Simulation summary

ZnSnO<sub>3</sub> in non-crystalline form, reaction Sn-O + H2 → Sn-H + H-O of one molecule with one Sn-O bond, at one 2 Å bond picked as typical, with the attacked Sn bonded to 5 O, and the leaving O to 2 Sn and 1 Zn at angles of 126° and 132° to the bond / r²SCAN+rVV10 (remark: this method missed its lab check on reaction energies; a learned potential made the glass; the search is unsure in glasses with a metal; reducing the cations instead may be far more favourable; the attacked bond doesn't fully break) / Gibbs energy of reaction Δ<sub>r</sub>G (25 °C, all partial pressures 1 bar): 1.51 eV / Gibbs energy of reaction Δ<sub>r</sub>G (400 °C, all partial pressures 1 bar): 2.01 eV / Gibbs energy of reaction Δ<sub>r</sub>G (900 °C, all partial pressures 1 bar): 2.69 eV
normal spinel magnesium aluminum oxide, phosphorus at the oxygen position, with the pure elements as reservoirs / DFT-HSE06 (remark: not checked against measurements) / ΔH<sub>f</sub> (E<sub>F</sub> = E<sub>VBM</sub> + E<sub>g</sub>/2): 9.44 eV / q minimizing the formation energy E<sub>f</sub>(q) at E<sub>F</sub> = E<sub>g</sub>/2 above the VBM: 0.00 e / defect formation energy ΔH<sub>D</sub>,q (q = +3, E<sub>F</sub> = E<sub>V</sub>): 0.75 eV / defect formation energy ΔH<sub>D</sub>,q (q = +1, E<sub>F</sub> = E<sub>V</sub>): 6.20 eV / defect formation energy ΔH<sub>D</sub>,q (q = 0, E<sub>F</sub> = E<sub>V</sub>): 9.44 eV / defect formation energy ΔH<sub>D</sub>,q (q = -1, E<sub>F</sub> = E<sub>V</sub>): 13.39 eV
cation–anion codoped Pca2₁ HfO<sub>2</sub> (Sc on 6.25% of cation sites, H on 3.12% of anion sites), stress-free, one quasi-random Hf30Sc2O62H2 cell, uniform polarization reversal with oxygen crossing the cation planes, through Pbcm / r²SCAN+rVV10 (remark: this method missed its lab check; real films switch at far lower fields) / intrinsic coercive field for forward switching, from the steepest slope of the energy path: 16.8 MV/cm / intrinsic coercive field for backward switching, from the steepest slope of the energy path: 16.9 MV/cm
the reaction CCHCHCHCHC* → 2 CHCHC* on Si/Ti-terminated C54-TiSi2(131) (axes a < b < c) / optB88-vdW//rev-vdW-DF2 (remark: the same calculation in rev-vdW-DF2 missed its lab check) / E<sub>TS</sub> − E<sub>IS</sub>, with the adsorbed reactant as initial state: 1.16 eV
amorphous multicomponent oxide with In, Ga and Zn cations in a mole ratio of 1:4:1, O atom (neighbours Ga at 1.85 Å (which has 4 O), In at 2.06 Å (4 O), Zn at 2.06 Å (4 O); 3.37 Å from the defect) at an O vacancy (charge +2; the missing O was bonded to 1 In, 1 Ga and 1 Zn; nearest metals Ga at 2.0 Å, Zn at 2.3 Å, In at 2.8 Å, Ga at 3.1 Å and Zn at 3.1 Å) / LAK with a full core hole on r²SCAN geometries (remark: such values missed their lab check; a learned potential made the glass; includes a lasting rearrangement of the glass) / O K-edge NEXAFS onset shift referenced to the same atom without the defect: -0.05 eV / O K-edge absorption centroid shift relative to the same atom without the defect: -0.42 eV
gas-phase Rh(acac)(CO)···HF adduct preceding oxidative addition to RhH(acac)F(CO), singlet; acac: acetylacetonate / PW6B95-D3(BJ)//ωB97X-D3(BJ) (remark: not checked against measurements) / 298 K enthalpy referenced to the isolated reactants: -57.3 kJ/mol
V at the Σ7 (21-30)[0001] symmetric tilt grain boundary in hcp Ru, substituting for Ru 2.3 Å from the boundary plane, one solute atom per 0.61 nm² / DFT-r2SCAN (remark: this method missed its lab check) / E<sub>seg</sub> vs. substitutional solute in bulk Ru (E<sub>seg</sub> < 0: segregation favored): -0.16 eV
MoS<sub>2</sub> (3 ML, layer sequence AbA BcB CbC), sites lettered from the bottom, anions in capitals / rev-vdW-DF2 (remark: not checked against measurements; this method probably binds layers somewhat too strongly) / interlayer binding energy per unit area per interface: 22.68 meV Å⁻²
interstitial Ni in amorphous Si<sub>2</sub>N<sub>2</sub>O, mean over cells' lowest sites / r²SCAN+rVV10 on r²SCAN geometries (remark: not checked against measurements; a learned potential made the glass; the guest binds to a flaw of the glass in some cells) / trap level E<sub>t</sub> − E<sub>v</sub> (2+/+): 0.33 eV / trap level E<sub>t</sub> − E<sub>v</sub> (+/0): 1.15 eV / trap level E<sub>t</sub> − E<sub>v</sub> (0/−): 2.55 eV
hydroxylated α-quartz SiO<sub>2</sub>(0001) (9.7 geminal silanols/nm²), etch step (*O)SiF3 + ClF3(g) → *OClF2 + SiF4(g) (ClF3 breaking the last Si-O back bond; once the site has reacted with 1 HF), 1.44 nm² cell / r²SCAN+rVV10 (remark: this method missed its lab check on barriers; a lower path may exist) / intrinsic activation barrier (referenced to the adsorbed reactants): 1.14 eV / transition-state energy relative to the separated reactants: 0.63 eV / E(TS) − E(adsorbed products): 0.77 eV
cubic OsAl in No. 221, free-standing 0.75 nm thick (100) film, 5 atomic layers, both faces Al-terminated, 300 K, current along [011] / PBEsol + non-self-consistent spin-orbit coupling on rescaled r²SCAN geometries (remark: not checked against measurements) / ballistic conductance per unit width: 5.24 G₀/nm / Sharvin conductance per unit area: 0.542 ×10¹⁵ S/m² / ballistic G/A as a fraction of the bulk value: 0.434 / conductivity normalised by its bulk value at the same constant τ: 0.443
orthorhombic hafnium dioxide in No. 29, magnesium at the hafnium position neighboring nitrogen at the oxygen position, charge +2, spin 1/2, on the O site with 3 Hf at a mean 2.10 Å, about C1 symmetry, nucleus: Mg with 6 O at 1.93 to 2.36 Å and 1 N at 2.29 Å, part of the defect, 2.29 Å from the atom with the most spin / DFT-HSE06 (remark: the electron may be partly the host's own; the isotropic part lacks core polarization) / ²⁵Mg Fermi contact term a<sub>iso</sub>: 2.17 MHz / axial component b of the ²⁵Mg hyperfine tensor (A<sub>∥</sub> = A<sub>iso</sub> + 2b): 0.18 MHz
5-coordinated surface site of GaF<sub>3</sub> (01-12), reaction Ga* + 3 F* + 2 H2(g) → Ga vacancy + GaH2F(g) + 2 HF(g) at a top Ga atom (originally bonded to 5 F), 2.01 nm² cell / RPBE//r²SCAN+rVV10 (remark: r2SCAN+rVV10 missed its lab check on which materials etch) / energy of the overall reaction per atom removed: 3.12 eV
single Pd adatom on a freestanding 1T-PtS<sub>2</sub> monolayer / r²SCAN+rVV10+SOC (remark: such values missed their lab check) / trap level E<sub>t</sub> − E<sub>v</sub> (+/0): 0.20 eV / trap depth E<sub>c</sub> − E<sub>t</sub> (+/0): 1.81 eV / ε(+1/0) − E<sub>vac</sub>: -6.40 eV / trap level E<sub>t</sub> − E<sub>v</sub> (0/−): 2.10 eV / trap depth E<sub>c</sub> − E<sub>t</sub> (0/−): -0.08 eV / ε(0/-1) − E<sub>vac</sub>: -4.50 eV
Cu in Fm-3m, solute Pt on the (111) surface, unreconstructed, with the A step (close-packed, with a square microfacet), on the vicinal (557) surface with terraces 12.4 Å wide, one Pt per 7.6 Å of step, relative to Pt in place of a top-layer Cu atom in the terrace's middle / RPBE on rescaled PBEsol geometries (remark: not checked against measurements) / site energy E<sub>site</sub> of an impurity substituting for a host Cu atom in the step-edge row: 0.24 eV / site energy for substitution of a top-layer Cu atom at the foot of the step: -0.02 eV / energy of the adatom site at the step, with the extra Cu atom at its bulk chemical potential: 0.71 eV / site energy of the solute adsorbed on the terrace, with a bulk reservoir for the extra copper atom: 1.60 eV
monoclinic zirconium oxide in No. 14, aluminum at the zirconium position neighboring carbon at the oxygen position, charge +1, at a 3-fold site of O, C1 symmetry, local vibrational mode: the only one, an asymmetric O-C-Al stretch / PBEsol at r²SCAN's lattice (remark: its lab check passed, but had no case like this) / harm. freq.: 981 1/cm
pristine (10-10) facet of β-phase Si<sub>3</sub>N<sub>4</sub>, O atom (bonded to H and C, and to Si of the surface) of intact adsorbed MeOH, coverage 0.76 per nm² / PBEsol ΔSCF on r²SCAN+rVV10 geometries (remark: its lab check passed, but had no case like this) / O 1s binding energy (referenced to the vacuum level of the adsorbate-free surface, calibrated to one measured line): 542.18 eV
cubic rocksalt (B1) AlN with 8.33% iron substitution on the cation sublattice, stress-free, one quasi-random Al44Fe4N48 cell / r²SCAN+rVV10 (remark: this method missed its lab check; a structure wasn't relaxed in its final electronic state; an electronic state is unsure) / energy above the wurtzite phase: 305.6 meV per formula unit
CH<sub>3</sub>CH + O → CH<sub>3</sub>C + OH reaction with all species adsorbed on Pt(111) / r²SCAN+rVV10//rev-vdW-DF2 (remark: the same calculation in rev-vdW-DF2 missed its lab check; the path may rise further; only an estimate, as no saddle converged) / activation energy relative to the separately adsorbed reactants: 1.27 eV
bixbyite yttrium(III) oxide, bismuth at the yttrium position, charge +1, spin 1/2, on the Y site with 6 O at a mean 2.28 Å, about S6 symmetry, nucleus: Y with 6 O at 2.28 to 2.30 Å, 5.31 Å from the atom with the most spin, mean of 6 alike / DFT-HSE06 (remark: this charge is never the stable one; the isotropic part lacks core polarization) / ⁸⁹Y principal hyperfine coupling constant (smallest in magnitude): -0.73 MHz / yttrium-89 principal hyperfine coupling of intermediate magnitude: -0.78 MHz / ⁸⁹Y HFC principal value (largest in magnitude): -0.91 MHz
otherwise hydrogen-terminated InN(0001) 2×2 surface with nitrogen adatoms, reaction Cl* + H* → HCl(g) (recombinative desorption) at an adatom and the nearest rest atom (N-H and In-Cl), 1.30 nm² cell / HSE06-D3(BJ)//r²SCAN+rVV10 (remark: not checked against measurements; a structure isn't fully relaxed) / reaction energy to the separated products: 4.48 eV
As substituted for Si at the coincidence heterointerface between (110)-oriented tetragonal MoSi<sub>2</sub> and (110)-oriented bcc Ta, one solute atom per 1.06 nm², matched at 3:7 surface cells, rotated by 24.7°, Ta strained by 1.4% and -3.1% / DFT-PBEsol (remark: the same calculation in r2SCAN missed its lab check; an idealized interface, with no sites tried inside the Ta; the conductor would break within itself first) / free-surface minus interface segregation energy per solute atom (Rice-Wang, negative = embrittling), with the solute on the MoSi<sub>2</sub> fracture surface: -0.39 eV
amorphous multicomponent oxide with In, Ga and Zn cations in a mole ratio of 2:3:1, Zn atom (bonded to 4 O; 3.45 Å from the defect) at an O vacancy (charge 0; the missing O was bonded to 2 Ga and 1 Zn; nearest metals Ga at 1.6 Å, Ga at 1.7 Å, Zn at 2.7 Å, Ga at 3.4 Å and Zn at 3.5 Å) / DFT-r2SCAN (remark: not checked against measurements; a learned potential made the glass; with the core hole its sign may differ) / Zn 1s BE shift (initial state only) vs. mean Zn BE of the defect-free film: 0.09 eV / change in the atom's initial-state Zn 1s binding energy on introducing the defect: 0.02 eV
splitting of surface-bound SiCl<sub>4</sub> into surface-bound SiCl<sub>3</sub> and Cl on the Ni/Si-terminated (111) face of NiSi already carrying 6.9 CO adsorbates per square nanometer, 1.16 nm² cell / harmonic transition-state theory on rev-vdW-DF2 (remark: this method missed its lab check on clean surfaces' barriers; the surface itself rearranges; may be too fast, as any rise to the separated fragments isn't counted) / log10 k<sub>f</sub>(200 °C) in s⁻¹: -5.7 / log10 k<sub>f</sub>(300 °C) in s⁻¹: -2.6 / log10 k<sub>f</sub>(400 °C) in s⁻¹: -0.5 / log10 of the unblocked reaction probability per gas-surface encounter at 300 °C (no blocking by the layer): -14.4